According to r²SCAN + SOC, monoclinic La2CdO4 (lanthanum cadmium oxide) [C2/m, no. 12] has a valence spin splitting of 0.00 meV, a valence spin splitting coefficient α of 0.00 eV Å, a conduction spin splitting of 0.00 meV and a conduction spin splitting coefficient α of 0.00 eV Å.

At the r²SCAN+U level, tetragonal GaCrSbO6 [P42nm, no. 102] shows an electron effective mass of 5.60 m_e.

According to DFT-r2SCAN, DyGa3 [P63/mmc] has a states at the Fermi level of 0.21 per eV per atom.

According to r²SCAN + SOC, triclinic C16H17NO4S2 [P-1, no. 2] has a valence spin splitting of 0.00 meV, a valence spin splitting coefficient α of 0.00 eV Å, a conduction spin splitting of 0.00 meV and a conduction spin splitting coefficient α of 0.00 eV Å.

According to DFT-r2SCAN, orthorhombic UTeS [Pnma, no. 62] has a sizes of spin moments (with spin-orbit coupling, U) of 1.87 μB.

At the DFT-r2SCAN level, hexagonal Th-Ru compound Th7Ru3 [P63mc, no. 186] shows an elastic constant (C11) of 116 GPa, an elastic constant (C12) of 68.1 GPa, an elastic constant (C13) of 56.0 GPa, an elastic constant (C33) of 109 GPa and an elastic constant (C44) of 21.4 GPa.

At the DFT-r2SCAN level, Ag3IrF7 [Cm] shows an other spins edge below the valence band top of 0.16 eV and an other spins edge above the conduction band bottom of 0.92 eV.

At the DFT-r2SCAN level, RbAcCuO3 [C2/m] shows an energy above hull of 13 meV/atom, a cohesive energy of 4.92 eV/atom, a density of 6.81 g/cm³ and a formation energy with spin-orbit coupling of -2.139 eV/atom.

At the r²SCAN+rVV10 level, triclinic C16H16BeN2O3 [P-1, no. 2] shows a mean Bader basin volume (N) of 13.0 Å³, a mean Bader basin volume (H) of 5.9 Å³, a mean Bader basin volume (Be) of 1.4 Å³, a mean Bader basin volume (C) of 10.4 Å³ and a mean Bader basin volume (O) of 17.3 Å³.

At the DFT-r2SCAN level, rhombohedral Na4PbCe3S8 (sodium lead cerium sulfide) [R-3m, no. 166] shows a sizes of spin moments (with spin-orbit coupling, Ce) of 0.70 μB and a net spin moment (with spin-orbit coupling) of 0.66 μB per formula unit.

According to DFT-r2SCAN, Y6AgGa5 [Cmmm] has an elastic constant (C11) of 131 GPa, an elastic constant (C12) of 26.5 GPa, an elastic constant (C13) of 56.9 GPa, an elastic constant (C22) of 130 GPa, an elastic constant (C23) of 55.2 GPa and an elastic constant (C33) of 102 GPa.

According to r²SCAN+rVV10, monoclinic CsAgSrCl4 (cesium silver strontium chloride) [P21/m, no. 11] has an electron effective mass of 0.47 m_e.

At the r²SCAN+U level, monoclinic TlCo2O4 (thallium cobalt oxide) [P2/m, no. 10] shows a hole mass (along b) of 0.083 m_e, a hole mass (at 3° from [10−1]) of 0.68 m_e and a hole mass (at 22° from [101]) of 1.7 m_e.

According to DFT-r2SCAN, tetragonal tungsten bronze barium sodium niobate [P4bm, no. 100] has a nearest neighbours (Nb–O) of 1.83 Å, a nearest neighbours (Na–O) of 2.55 Å and a nearest neighbours (Ba–O) of 2.71 Å.

At the DFT-r2SCAN level, SrNiAs [P63/mmc] shows an interband ε2 (3 eV) of 5.2 and an interband ε2 (5 eV) of 4.3.

At the DFT-r2SCAN level, YCuGa2 [Cmmm] shows a mean Bader charge (Y) of 1.70 e, a mean Bader charge (Cu) of -0.66 e and a mean Bader charge (Ga) of -0.52 e.